DFT results

[rev-vdW-DF2] c-C(CCH)CHCHCHCH/Mo(110): minimum adsorbate–surface C–Mo distance = 2.16 angstrom, longest intra-adsorbate C-C bond length = 1.50 angstrom